First-principles data

1. HgKSb [#194], neutral mercury antisite on the antimony site, cell size N_atoms = 24: PBE0 (remark: doubtful: the step to a band edge, which was taken from another method's bands, may not hold here) computed electronic gap between occupied and empty levels 0.000 eV
2. PbCdTe2 [R-3m], (11-20) surface, 8.8 Å film: PBE (remark: doubtful: it includes the strain energy of another functional's geometry) E_surf 0.1 J/m²
3. Al2InScN4 [#166]: PBE electron band mass 0.48 m0
4. WSSe [#164], isolated sheet, 4 layers thick: PBE+D3(BJ) cleavage energy E_cl 0.6 J/m²
5. ZrHfBr3Cl5 [#1]: PBE+D3(BJ) volume 29 Å³ per atom
6. MoCaO4 [#141]: r2SCAN mass density 3.696 g/cc, average nearest-neighbour interatomic distance 1.868 Å, lattice parameter a 7.375 Å, lattice constant c 6.610 Å, average distance between Mo and its 4 nearest neighbours 1.769 Å [experiment: MoCaO4 (powellite (scheelite type), I41/a): density 4.256 g/cm³ (298 K, X-ray density, X-ray diffraction)]
7. CuAu-ordered Ga2AsP [#115]: PBE volume 22 Å³ per atom
8. Al6WTi [#12]: r2SCAN lattice parameter a 9.205 Å, b-axis length 3.777 Å, lattice constant c 7.628 Å
9. CrVP2Se8 [#5], isolated sheet, 1-layer: rVV10 computed E_gap 0.0 eV
10. NiCo3Si8 [#65], neutral silicon antisite on the cobalt site (site 2 of 2), cell size N_atoms = 24: PBE average DOS within approximately ±0.4 eV of the Fermi level 0.247 states/eV per atom
11. RuWO4, thin (100)-oriented layer, film thickness ca. 10 Å, Miller indices {110} referred to the underlying tetragonal lattice: r2SCAN+rVV10 work function Φ 5.7 eV
12. Al2MnMo3 [#99]: PBE average DOS within approximately ±0.2 eV of the Fermi level 0.653 states/eV per atom
13. CdTeMoO6 [P-421m], sheet, 1 layer: PBE+D3(BJ) E_form -1.5 eV atom⁻¹
14. Hg2Ca3 [#127], (100) face, 12.6 Å thick layer: PBEsol computed E_gap 0.0 eV
15. Ga6As3PN2 [P1]: LDA computed E_gap 1.0 eV
16. TiZrSrBaO6 [#25]: PBEsol Debye temperature from elastic constants 540.5 K
17. Zr3Hf3CN5 [#8], neutral vacant hafnium site (site 1 of 3), cell size N_atoms = 36: PBE average DOS within approximately ±0.4 eV of the Fermi level 0.284 states/eV per atom
18. Ti2WNbO8 [#71]: PBEsol (remark: doubtful: the average over energy may be far from the value at the Fermi level itself, and can even change the other way) average DOS within approximately ±0.4 eV of the Fermi level 0.496 states/eV per atom
19. In2AlGaS6 [R3]: SCAN (remark: doubtful: it includes the strain energy of another functional's geometry) ΔE_mix vs. R3c InGaS3 and R3c InAlS3 1.645 meV per atom
20. NiAs-type MgTe [#194], (10-10) face, 11.0 Å thick layer: PBE average nearest-neighbour interatomic distance 2.943 Å, film thickness (nucleus to nucleus) 9.867 Å, shortest interatomic distance d_min 2.918 Å
21. SiC [#194], (11-20) face, 8.6 Å thick layer: PBE (remark: doubtful) average DOS within approximately ±0.4 eV of the Fermi level 0.139 states/eV per atom
22. HgCdTe2, thin (11-20)-oriented layer, ~9 Å thick ({110} of the parent cubic lattice), outermost Te replaced by S: PBEsol computed min. direct gap 0.544 eV
23. CoMoSi [#216], ruthenium-for-cobalt substitution, with 25% ruthenium: PBEsol lattice parameter a 5.557 Å, average distance from the dopant site to its 8 nearest neighbors 2.471 Å, change in average atomic volume 3.705 %
24. VBiO4 [#125], (100) face, 11.2 Å thick layer: PBEsol average nearest-neighbour interatomic distance 1.818 Å, film thickness (nucleus to nucleus) 10.28 Å, shortest interatomic distance d_min 1.659 Å
25. GaAl3As4 [#221]: PET-MAD-S 1.6 (machine-learned potential) volume 18 Å³ per atom
26. InTlCu2Se4 [#82]: PBE lattice parameter a 5.921 Å, lattice constant c 11.92 Å
27. MoTi3N2 [#44]: PET-OMat-S (machine-learned potential) Voigt–Reuss–Hill shear modulus 77.46 GPa, modulus of elasticity (Hill average) 203.2 GPa
28. Co3Fe3P4 [Pmm2]: PBE volume 12 Å³ per atom
29. SnGe2SeTe2 [#156], (11-20) face, 6.3 Å thick layer: PBE E_surf 0.3 J/m²
30. WTaB2 [#166], neutral interstitial carbon atom, cell size N_atoms = 28: PBE average DOS within approximately ±0.4 eV of the Fermi level 0.302 states/eV per atom
31. β-MoGe2, (110) face, 7.1 Å thick layer: PBEsol (remark: doubtful: it includes the strain energy of another functional's geometry) E_surf 1.9 J/m²
32. HfZn2GeO6 [#146]: PBEsol Voigt–Reuss–Hill shear modulus 94.95 GPa, modulus of elasticity (Hill average) 247.9 GPa, maximum zone-centre phonon frequency ω_max of the modelled cell 750.9 1/cm, ΔE_mix vs. R3c ZnHfO3 and R3c ZnGeO3 -7.609 meV per atom, ν_VRH 0.305, polycrystalline longitudinal sound velocity 6.689 km s⁻¹